Computed values

formula & space group & method & remark & enthalpy of mixing ΔH$_{mix}$ from the Pm$\bar{3}$m end members ScRu and TiRu [meV atom⁻¹] \\
\hline
Ru$_{3}$ScTi$_{2}$ & P$\bar{3}$m1 & GGA-PBE & doubtful: it includes the strain energy of another functional's geometry & -11.98 \\